First-principles data

| formula | space group | case | theory | remark | result |
|---|---|---|---|---|---|
| interstitial O near the GeO₂/Ge(001) interface | - | 1.2 Å into Ge from interface 1, 2 Ge bonds at q = 0, 2 Ge bonds at q = -2 | HISS | one site in one model; its rebonding leaves an atom further out short of a bond; not converged with the cell's size; its depth differs with its charge; the same calculation in HSE06 missed its lab check | effective correlation energy U (charge -1) -1.28 eV |
| wurtzite AlN | P6₃mc | Hf–Zr complex (Hf_Al–Zr_Al), ground-state structure at each charge state q | DD-r2SCAN | its two charges lie on unlike sites or axes; not checked against measurements | transition level above valence band (+1/0) 4.71 eV; pressure coefficient of the transition level's height above the valence band (+1/0) 0 meV/GPa; pressure coefficient of the transition level's depth below the conduction band (+1/0) 44 meV/GPa |
| a 4-atom Nb cluster on bare TiC(100) | - | lowest form found, unreacted with the surface | PBEsol | the same calculation in r2SCAN+rVV10 missed its lab check | binding energy per atom against isolated adatoms (positive if bound) 1.09 eV; energy per atom relative to the bulk metal 1.19 eV; energy to split into adsorbed clusters of 2 and 2 atoms 2.43 eV |
| hydroxylated (010) surface of β-Ga₂O₃ with terminal and bridging OH densities of 5.8 and 5.8 nm⁻², respectively | - | reaction O-SnCl3* + H2O → O-SnCl2(OH)* + HCl (co-reactant's ligand exchange; following O-H* + SnCl4 → O-SnCl3* + HCl; the grafted Sn is bonded to one O and two OH of the surface), in-plane supercell area 1.37 nm² | rev-vdW-DF2//r2SCAN+rVV10 | not checked against measurements | adsorption energy before reaction (negative if bound) -0.70 eV; reaction energy (from the separated reactants to the separated products) 0.54 eV; reaction energy (from the separated reactants to the separated products, at the best site found) 0.35 eV |
| restructured low-cristobalite SiO₂(101) carrying NH₂, after exchanging 3.7 NH₂ nm⁻² for F | - | reaction NH2(surface) + 1/2 F2(g) → F(surface) + 1/2 N2(g) + H2(g), 1.63 nm² slab cell | HSE06//r2SCAN+rVV10 | not checked against measurements; the surface is metastable, as it has a lower form | mean reaction energy (from zero up to this coverage) -2.63 eV |
| 3C-SiC | F-43m | Ag on Si's site, net spin 2 μB at charge +1 and 3 μB at charge 0 | HSE06 | - | mass-weighted displacement ΔQ between the charge states (+1/0) 0.57 amu^½ Å; largest displacement of an atom between the charge states (+1/0) 0.03 Å |
| adsorbate-free Ir(111) surface | - | ordered monolayer of the phosphonic acid C2H7O3P (R-PO(OH)2 → RPO3H* + ½ H2, R = ethyl), Γ = 5.24 molecules nm⁻², 1/cell | BEEF-vdW on rev-vdW-DF2 geometries | not checked against measurements | work function of the uncoated surface 5.72 eV |
| non-crystalline In-Zn oxide of metal composition In:Zn = 1:2 | - | O atom (bonded to 2 In and 2 Zn; to 1 In and 3 Zn without the defect; 2.72 Å from the defect) at an O vacancy with one H 3.9 Å away (charge -1; as H on metal; the missing O was bonded to 1 In and 3 Zn; the metals nearest to the vacant site are In at 1.7 Å, Zn at 1.8 Å, In at 2.4 Å, In at 2.5 Å and Zn at 3.2 Å) | r2SCAN | such values missed their lab check; a learned potential made the glass; it may ionize in a larger cell; metals trap two of the electrons, and in HSE06 such forms are almost never as stable as charge +1; includes a lasting rearrangement of the glass; the sign means little, as η is near 1 | quadrupole coupling C_Q of ¹⁷O 2.06 MHz; field-gradient asymmetry η 0.94 |
| amorphous In-Zn oxide (In:Zn = 2:1) | - | In atom (bonded to 5 O at 2.06 to 2.28 Å), defect-free, quenched sample 4 | LAK on r2SCAN geometries | such values missed their lab check, which had only other elements; a learned potential made the glass; the sign means little, as η is near 1 | quadrupole coupling C_Q of ¹¹⁵In -194 MHz |
| CoCl₂* → CoCl* + Cl* step on CoSi₂(111) with Si termination and 9.0 Cl per nm² preadsorbed | - | slab cell with a surface area of 1.12 nm² | optB88-vdW//rev-vdW-DF2 | this method puts whole depositions too far uphill; the surface itself rearranges; the layer rearranges into a higher form than its reference, and a lower one may exist; an adsorbed state may be short-lived; may include a further rebuilding of the surface | reaction energy (each species adsorbed separately) -0.02 eV |
| adsorbate-free Ag(111) surface | - | ordered monolayer of the sulfonic acid C4H10O3S (R-SO3H → RSO3* + ½ H2, R = butyl) | rev-vdW-DF2 | this kind of calculation missed its lab check | packing density with the lowest energy per molecule (out of 3.47, 3.97 and 4.63) 3.97 molecules/nm² |
| 4-atom Mg cluster supported on H-covered Ru(0001) (one full layer of H, all in fcc hollows) | - | lowest-energy 2D structure, lying flat | r2SCAN+rVV10 | - | shortest Mg-Mg distance within the cluster 2.97 Å; shortest distance to a surface H atom 1.96 Å; net Hirshfeld spin moment on the cluster 0.3 μB; adhesion energy against the free cluster frozen in this shape (positive if bound) 6.44 eV |
| bare MgO(100) surface | - | C atom (bonded to 2 H, N and C; one of 4 alike) of intact adsorbed SiH2(NEt2)2, surface concentration Γ = 0.57 nm⁻² | r2SCAN on r2SCAN+rVV10 geometries | - | Bader charge of C (ground state) 0.36 e; Bader charge of C (with the core hole, counting its charge) -0.75 e; adsorbate's gain of Bader electrons with the core hole (which overstates the charge transfer) 0.11 |
| amorphous In-Ga oxide (In:Ga = 1:2) | - | In atom (bonded to 5 O at 2.07 to 2.39 Å), defect-free, quenched sample 4 | r2SCAN with semicore states | such values missed their lab check, which had only other elements; a learned potential made the glass; the sign means little, as η is near 1 | quadrupole coupling C_Q of ¹¹⁵In 135 MHz |
| TaN(001)/monoclinic HfO₂(001)/TaN(001) | - | Hf atom (bonded to 5 O at 1.99 to 2.25 Å and 1 Cl at 2.52 Å; bonded to the added Cl; 3.5 Å into the monoclinic HfO2(001) from the electrode's outer plane) at Cl on O's site (2.2 Å into the monoclinic HfO2(001) from the electrode's outer plane) in a stack | r2SCAN ΔSCF | atoms' shifts narrowly missed their lab check; one small model of the interface; the stack has a lower, rebuilt form; a final state screened by an electron from the metal, up to 1 eV under the poorly screened one; the oxide's binding energies are probably too high | difference of the Hf 4f binding energy from that of gaseous HfF4 (the solid's counted from the Fermi level, and the gas's from the vacuum level) -8.42 eV |
| clean amorphous Al₂O₃ surface | - | one impact of a neutral 25 eV Ar atom, incident at 90° to the surface plane, undeflected path 0.83 Å from O and 1.21 Å from Al, respectively 1.5 and 1.9 Å beneath the highest host atom, depth positive below that atom, target temperature 0 K | r2SCAN molecular dynamics | one trajectory, not a mean; a learned potential made the glass | depth of the projectile (at 48.3 fs) 1.23 Å; depth of the projectile (at 86.6 fs) 1.16 Å; depth of the projectile (at 136.4 fs) 0.06 Å; depth of the projectile (at 154.8 fs) -0.53 Å; depth of the projectile (at 173.2 fs) -1.18 Å; depth of the projectile (at 206.9 fs) -2.41 Å |